Calculated properties

## Ba2BiTaO6 in R-3, Gd substituting for Ta, 1 in 4
DFT-r2SCAN results
highest spin moment of any atom: 6.787 μB

## rhombohedral Ag1 Cu1 In1 Pd2 in R3m
N12 results
electronic DOS in a window of about ±0.2 eV centered on the Fermi energy: 0.444 states/eV per atom

## L12 Ni3Ge in Pm-3m
DFT-r2SCAN results
E_f: -0.26 eV/atom
experiment: formation enthalpy -117 kJ/mol

## Fe7Co2Al3 in Immm
DFT-PBEsol results
remark: doubtful
electronic DOS in a window of about ±0.4 eV centered on the Fermi energy: 0.981 states/eV per atom

## B2 cobalt aluminide, Hf_Al, 12.5% Hf-doped
DFT-r2SCAN results
unit cell dimension a: 2.874 angstrom
⟨d⟩ from the doped site to its 8 NNs: 2.541 angstrom
relative change in mean atomic volume: 5.466 %

## Sc4RuPd2Zn in C2/m
DFT-r2SCAN results
electronic DOS in a window of about ±0.4 eV centered on the Fermi energy: 0.547 states/eV per atom

## Bi1 Sb3 Te6, thin film exposing the (010) face, roughly 8 angstroms thick, using the ordered phase's crystallographic axes, outermost tellurium atoms replaced by sulfur
DFT-PBEsol results
⟨dNN⟩: 2.807 angstrom
thickness d from the bottommost to the topmost atom: 7.043 angstrom
nearest-neighbour separation between a substitutional atom and the host film: 2.560 angstrom

## tetragonal Ag3 Cl4 Li1 in I-42m, (100) surface plane, slab thickness = 14.5 Å
HISS+SOC results
electron affinity: 4.76 eV

## rhombohedral Ba2 I1 P1 in R-3m
DFT-r2SCAN results
calculated largest energy gap near the Fermi level: 1.564 eV
calculated energy separation between the highest filled and lowest empty states: 1.564 eV

## alpha-cristobalite germanium dioxide, In_Ge, 1 in every 8 substituted
r²SCAN+D3(BJ) results
net spin magnetic moment per cell: 1 μB
highest spin moment of any atom: 0.445 μB

## monoclinic O6 Sc3 Zr1 in P2_1/m, As_O (site 2 of 6), 1 in every 24 substituted
DFT-HSE06 results
electronic DOS in a window of about ±0.4 eV centered on the Fermi energy: 0.063 states/eV per atom

## tetragonal Al2 Co3 Ga1 in P4/mmm, (110) surface plane, slab thickness = 6.0 Å
DFT-r2SCAN results
remark: doubtful: it includes the strain energy of another functional's geometry
γ_surf: 2.20 J m-2

## La2Ru3Ni in R-3m, neutral Ni vacancy, 24-atom cell
DFT-r2SCAN results
electronic DOS in a window of about ±0.4 eV centered on the Fermi energy: 0.852 states/eV per atom

## tetragonal strontium hydride iodide in P4/nmm, two-dimensional structure, 1-layer slab
HSE06+D3 results
cleavage energy: 0.17 J m-2

## TaPd5Zn4 in P4/mmm, (110) surface, 4.0 Å film
DFT-HSE06 results
remark: doubtful: it includes the strain energy of another functional's geometry
γ_surf: 1.60 J m-2

## UIrSn in P-62m, neutral U vacancy, 27-atom cell, from the pure elements
DFT-r2SCAN results
remark: doubtful: it includes the strain energy of another functional's geometry
defect formation energy: 2.07 eV